First-principles data

MgLa2Zn3Al4 in P-4m2 was studied in r2SCAN meta-GGA, where its compression modulus equals 70 GPa.

Within rVV10, C10H8Br2I2N2Pd in P-1, no. 2 is found to have a compression modulus of 11 GPa.

C4H9Cl2F3O3PSeSb in P2_1/c, no. 14 was studied in rVV10, where its compression modulus equals 10 GPa.

the Nb-Pt compound NbPt in R-3m, no. 166 was studied in r2SCAN meta-GGA, where its compression modulus equals 231 GPa.